DFT results

1. BaAu2SnSe3S (space group P1): r²SCAN + spin-orbit coupling (remark: The undoped crystal's own electrons and holes change the coefficient by 10 μV/K or more up to 10¹⁸ per cm³ at 900 K, and the second set's often at heavier doping and lower temperature too. Those values hang on the gap, and on giving electrons and holes the same relaxation time. r2SCAN usually makes a gap too narrow. HSE06 gives these bands a gap of 1.29 eV) undoped Seebeck coefficient at 600 K -23 uV/K, undoped Seebeck coefficient at 900 K 98 uV/K
2. Mg3In2Se6 (space group R3), mobile holes (h⁺): HSE06 + spin-orbit coupling (PF/τ)_max (300 K) 6.5 ×10¹⁰ W/(m K² s), (PF/τ)_max (600 K) 15 ×10¹⁰ W/(m K² s), (PF/τ)_max (900 K) 20 ×10¹⁰ W/(m K² s)
3. Sr2NdTaO6 (space group P21/c), free carriers (electrons): r²SCAN + spin-orbit coupling 600 K Seebeck coefficient when doped to 1e+18 carriers per cubic centimeter -618 uV/K, 600 K Seebeck coefficient when doped to 1e+19 carriers per cubic centimeter -423 uV/K, 600 K Seebeck coefficient when doped to 1e+20 carriers per cubic centimeter -249 uV/K, 600 K Seebeck coefficient when doped to 1e+21 carriers per cubic centimeter -131 uV/K
4. Cr3MoSe8 (space group Pm), at 600 K: r²SCAN+rVV10 cubic force at classical thermal amplitudes (% of harmonic) 21, Γ_4ph as a percentage of Γ_total for heat-carrying phonons 12, percentage of lattice thermal conductivity from wave-like tunnelling 1
5. AgB4O6F (space group C2): r2SCAN meta-GGA electron Fröhlich coupling constant 3.39, Eb (electron polaron) 179 meV, electron polaron mass 1.4 m₀, Fröhlich α (holes) 17.1, effective LO phonon energy ħω_LO 50 meV
6. SrCa3Sn4O12 (space group Pm): r2SCAN meta-GGA (remark: signs depend on the cell's orientation) electrooptic constant r23 -0.05 pm/V, electrooptic constant r13 0.05 pm/V, electrooptic constant r21 0.05 pm/V, electrooptic constant r33 0.03 pm/V
7. rhombohedral BiAlO3, mobile holes (h⁺): r²SCAN + spin-orbit coupling 600 K Seebeck coefficient when doped to 1e+18 carriers per cubic centimeter 840 uV/K, 600 K Seebeck coefficient when doped to 1e+19 carriers per cubic centimeter 642 uV/K, 600 K Seebeck coefficient when doped to 1e+20 carriers per cubic centimeter 444 uV/K, 600 K Seebeck coefficient when doped to 1e+21 carriers per cubic centimeter 248 uV/K
8. ZnIn2Te3Se (space group P1): r²SCAN and r²SCAN+rVV10 static relative permittivity 11.4
9. BaMgCr2O8 (space group P-3m1): r2SCAN meta-GGA static relative permittivity 8.8
10. YNi3AuB (space group P6/mmm): r2SCAN meta-GGA vibrational Helmholtz free energy at 50 K 42 meV per atom, vibrational Helmholtz free energy at 100 K 39 meV per atom, vibrational Helmholtz free energy at 200 K 23 meV per atom, vibrational Helmholtz free energy at 298 K -3 meV per atom, vibrational Helmholtz free energy at 600 K -123 meV per atom, vibrational Helmholtz free energy at 1000 K -340 meV per atom
11. CuNiAuO4 (space group Imma), at 600 K: r²SCAN+U (remark: metallic, and in good metals electrons carry most of the heat; the lattice part leaves out scattering by electrons, so may be too high) a-axis κph within one 100 nm crystallite 2.6 W/m·K, lattice thermal conductivity along the b axis within a single 100 nm grain 3.1 W/m·K, c-axis lattice thermal conductivity of a single 100 nm grain 2.7 W/m·K
12. CoGa(BO3)2 (space group R-3): r²SCAN+U E_form -2.15 eV atom⁻¹